Computed values

interface of GaAs with Ga0.8125Al0.1875As grown on GaAs(110) / HSE06 with spin–orbit coupling / barrier height for electrons going from GaAs to Ga0.8125Al0.1875As: 0.124 eV / barrier height for holes going from GaAs to Ga0.8125Al0.1875As: 0.106 eV / calculated energy gap of GaAs: 1.304 eV / calculated energy gap of Ga0.8125Al0.1875As: 1.534 eV
interface of AlSb0.5As0.5 with Ga0.375In0.625As grown on InP(001) / HSE06 with spin–orbit coupling / barrier height for electrons going from AlSb0.5As0.5 to Ga0.375In0.625As: -0.979 eV / barrier height for holes going from AlSb0.5As0.5 to Ga0.375In0.625As: -0.051 eV / calculated energy gap of AlSb0.5As0.5: 1.566 eV / calculated energy gap of Ga0.375In0.625As: 0.536 eV
interface of GaSb0.25As0.75 with Al0.1875In0.8125As grown on InP(001) / HSE06 with spin–orbit coupling / barrier height for electrons going from GaSb0.25As0.75 to Al0.1875In0.8125As: -0.177 eV / barrier height for holes going from GaSb0.25As0.75 to Al0.1875In0.8125As: 0.328 eV / calculated energy gap of GaSb0.25As0.75: 0.600 eV / calculated energy gap of Al0.1875In0.8125As: 0.751 eV
interface of KNbO3 with Ca0.5Ba0.5TiO3 grown on SrTiO3(001) / a dielectric-dependent hybrid with spin–orbit coupling (remark: this method failed a lab check: barrier for electrons) / barrier height for electrons going from KNbO3 to Ca0.5Ba0.5TiO3: 0.620 eV
β-AlIn0.5Ga0.5O3/β-In0.25Ga1.75O3 on β-Ga2O3(001) / a dielectric-dependent hybrid with spin–orbit coupling / barrier height for electrons going from β-AlIn0.5Ga0.5O3 to β-In0.25Ga1.75O3: -0.285 eV / calculated energy gap of β-AlIn0.5Ga0.5O3: 5.142 eV / calculated energy gap of β-In0.25Ga1.75O3: 4.863 eV
interface of In0.375Al0.375Ga0.25As0.6875P0.3125 with In0.125Ga0.875As0.8125P0.1875 grown on GaAs0.6875Sb0.3125(001) / HSE06 with spin–orbit coupling / barrier height for electrons going from In0.375Al0.375Ga0.25As0.6875P0.3125 to In0.125Ga0.875As0.8125P0.1875: -0.291 eV / barrier height for holes going from In0.375Al0.375Ga0.25As0.6875P0.3125 to In0.125Ga0.875As0.8125P0.1875: -0.325 eV / calculated energy gap of In0.375Al0.375Ga0.25As0.6875P0.3125: 1.596 eV / calculated energy gap of In0.125Ga0.875As0.8125P0.1875: 0.980 eV
interface of In0.5625Al0.1875Ga0.25P with Al0.75Ga0.25As0.875P0.125 grown on GaAs(001) / HSE06 with spin–orbit coupling / barrier height for electrons going from In0.5625Al0.1875Ga0.25P to Al0.75Ga0.25As0.875P0.125: -0.027 eV / barrier height for holes going from In0.5625Al0.1875Ga0.25P to Al0.75Ga0.25As0.875P0.125: -0.104 eV / calculated energy gap of In0.5625Al0.1875Ga0.25P: 2.085 eV / calculated energy gap of Al0.75Ga0.25As0.875P0.125: 1.954 eV
interface of In0.625Ga0.375As0.5Sb0.5 with In0.5Al0.5As0.4375Sb0.5625 grown on GaSb(001) / HSE06 with spin–orbit coupling / barrier height for electrons going from In0.625Ga0.375As0.5Sb0.5 to In0.5Al0.5As0.4375Sb0.5625: 0.530 eV / barrier height for holes going from In0.625Ga0.375As0.5Sb0.5 to In0.5Al0.5As0.4375Sb0.5625: 0.222 eV / calculated energy gap of In0.625Ga0.375As0.5Sb0.5: 0.251 eV / calculated energy gap of In0.5Al0.5As0.4375Sb0.5625: 1.003 eV